binary-encounter-Bethe (BEB) theory on G0W0 levels//ωB97X-D3(BJ) predicts that gaseous PH2(NEtMe) (name: (ethylmethylamino)phosphine) (remark: not checked against measurements) has a Maxwellian electron-impact ionization rate coefficient at Te = 2 eV of 4.9e-16 m³/s, a Maxwellian electron-impact ionization rate coefficient at Te = 3 eV of 3.6e-15 m³/s, a Maxwellian electron-impact ionization rate coefficient at Te = 5 eV of 2.2e-14 m³/s and a Maxwellian electron-impact ionization rate coefficient at Te = 10 eV of 1.1e-13 m³/s.
ωB97M-V with measured sublimation enthalpies and rev-vdW-DF2's formation energy of the solid predicts that the reaction Co(Me-amd)2(g) + 2 SiH2I2(g) → CoSi2(s) + 2 C2H2(g) + 4 HCN(g) + 7 H2(g) + 2 I2(g) (Me-amd: N,N'-dimethylacetamidinate) (remark: this method missed its lab check) has a ΔH_rxn(298 K) of 10.53 eV.
HSE06 on r²SCAN geometries gives an O atom (bonded to 2 In, 1 Ga and 1 Zn at 1.83 to 2.37 Å) in amorphous phase of In-Ga-Zn-O with 3:2:1 cation stoichiometry (defect-free, quenched sample 8) (remark: such values missed their lab check; a learned potential made the glass) a NQCC C_Q for ¹⁷O of 3.67 MHz.
ωB97M-V//ωB97X-D3(BJ) gives the gas-phase dissociative electron attachment e⁻ + Sc(NH2)(OEt)2 → Sc(NH2)(OEt)⁻ + OEt (remark: not checked against measurements; a structure keeps a stray imaginary mode) a minimum energy thermochemically required for the reaction at 0 K of 4.31 eV.
r²SCAN molecular dynamics gives one impact of a neutral 50 eV Ar atom on clean Mo(110) surface (incident at 75° from the normal, on a line that passes 1.79 Å from Mo at the top and 1.24 Å from Mo at the top, slab at 0 K, depths below the host's highest atom, negative above it) (remark: one trajectory, not a mean) a potential energy gain after 25.9 fs of 0.05 eV, a potential energy gain after 30.1 fs of 0.13 eV, a potential energy gain after 61.4 fs of 2.96 eV, a potential energy gain after 94 fs of 1.56 eV, a potential energy gain after 128 fs of 0.77 eV and a potential energy gain after 161.9 fs of 0.56 eV.
r²SCAN on r²SCAN+rVV10 geometries gives a surface P atom (bonded to H and 3 In; 0.4 Å below the adsorbate-free surface's top heavy atom) beside the adsorbed product of the step MeOH → OMe* + H* (MeOH dissociates at a bond to H) on clean InP(110) slab (coverage 0.68 per nm²) (remark: the product may have lower forms) a Bader effective charge of phosphorus in the ground state of -0.17 e and a q_Bader(P) with the core hole (hole charge included) of -0.52 e.
DFT-r2SCAN predicts that La on Hf's site next to interstitial Cu in monoclinic HfO2 (P21/c) (charge +2) has an atoms-in-molecules (AIM) charge of one oxygen atom 0.9 Å from the defect's center of -1.15 e, an atoms-in-molecules (AIM) charge of one oxygen atom 2.1 Å from the defect's center of -1.17 e, an average net Bader charge of 2 oxygen atoms at a distance of 2.3 Å from the defect centre of -1.31 e, an atoms-in-molecules (AIM) charge of one hafnium atom 2.4 Å from the defect's center of 2.60 e, an atoms-in-molecules (AIM) charge of one oxygen atom 2.6 Å from the defect's center of -1.35 e and an atoms-in-molecules (AIM) charge of one hafnium atom 2.7 Å from the defect's center of 2.66 e.
r²SCAN+rVV10 predicts that the band of the rock of CH3 bonded to C (mixed with the skeletal bend at N bonded to two C and Hf; Hf-N stretch of N bonded to two C and Hf; the 6th highest in wavenumber of 7 such; one mode per cell) at the reacting site after the step O-H* + Hf(NEt2)4 → O-Hf(NEt2)3* + HNEt2 on hydroxylated (101) face of α-cristobalite SiO2 with 4.9 OH nm⁻² present as single silanols (1.6 nm² cell) (remark: the product may have lower forms) has a contribution of the assigned motion to the band of 21 %.
HISS gives an N vacancy near the interface of Si3N4 on the polar faces of Al0.25Ga0.75N (3.9 Å into the Al0.25Ga0.75N from interface 1, the metal face, (0001), of Al0.25Ga0.75N against Si3N4, at a site bonded to 4 Ga) (remark: one site in one model; a metastable level in HSE06; the same calculation in HSE06 missed its lab check) a thermodynamic charge transition level ε(+3/+2) referenced to the Al0.25Ga0.75N valence band maximum of 1.10 eV and a thermodynamic charge transition level ε(+2/+1) referenced to the Al0.25Ga0.75N valence band maximum of 1.02 eV.
RPBE on rescaled r²SCAN geometries predicts that a freestanding 0.87-nm-thick (0001)-oriented thin film of TaSi2 (P6222) (4 atomic layers, 300 K, current along [11-20]) (remark: not checked against measurements) has a G_ball/W (ΔEF = -0.2 eV) of 6.67 G₀/nm, a G_ball/W (ΔEF = -0.1 eV) of 6.59 G₀/nm, a G_ball/W (ΔEF = +0.1 eV) of 6.84 G₀/nm and a G_ball/W (ΔEF = +0.2 eV) of 6.86 G₀/nm.
DFT-r2SCAN gives interstitial B at the (112)[1-10] symmetric tilt grain boundary in C11b MoSi2 (1.22 solute atoms per nm²) (remark: not checked against measurements) a segregation energy at the most favourable site relative to the corresponding bulk MoSi2 site, negative if bound of -1.34 eV.
HSE06 on r²SCAN geometries gives an O atom (bonded to 4 In; 3.99 Å from the defect) at an O vacancy holding one H (charge +1; as H on metal; the missing O was bonded to 2 In and 1 Ga; nearest metals Ga at 1.8 Å, In at 2.1 Å, In at 2.6 Å, In at 3.2 Å and In at 3.7 Å) in amorphous phase of In-Ga-Zn-O with 3:1:1 cation stoichiometry (remark: such values missed their lab check; a learned potential made the glass) a NQCC C_Q for ¹⁷O of 2.99 MHz.